At the r²SCAN+rVV10 level, HCl-treated amorphous HfO2 (bare before treatment, 7.5 HCl/nm² adsorbed) (simulation cell with a 1.20 nm² cross-section parallel to the surface) (remark: a rebuilt layer, which a real surface needn't reach; one patch of a glass that a learned potential made) shows a mean net atomic charge (Bader) before modification, surface Hf that gains 1 added Cl neighbours of 2.67 e, a mean Bader charge of surface Hf bonded to 1 added Cl, after modification of 2.69 e, a d_bb(Hf–O), mean over intact back bonds, before modification, surface Hf bonded to 1 added Cl of 2.138 Å and a post-modification average Hf–O back-bond distance (unbroken bonds) at surface Hf sites with 1 added Cl of 2.143 Å.